Computed values

the aqueous cleavage of the Sn-O bond of Sn(OH)3-OGa(OH)2(H2O) (a cluster model of an oxide of In, Ga, Zn or Sn, such as IGZO or ITO) by HCl, 3 further explicit waters, etchant at 1 mol/L, its parts already together, a path on which the metal first binds the new group by ωB97M-V/SMD//B3LYP-D4 (remark: this method missed its lab check; the metal has fewer neighbors than in many solids, so may react far more easily than its film; the metal may hold too few waters; ωB97M-V's barriers on metals are below measured ones; forms with a further bridge, which can be much lower, were left out) → in vacuo electronic energy contribution to the free energy of activation at 25 °C 56.7 kJ mol⁻¹, implicit-solvent correction to the activation free energy at 25 °C -3.7 kJ mol⁻¹, zero-point vibrational energy (ZPVE) contribution to the Gibbs energy of activation at 25 °C -2.5 kJ mol⁻¹, thermal enthalpy term ΔH‡_therm of the Gibbs energy of activation at 25 °C -1.9 kJ mol⁻¹, −TΔS‡ at 25 °C 3.3 kJ mol⁻¹